BiGeTe3 (R-3)
functional: r²SCAN+D4
bulk modulus B0: 21 GPa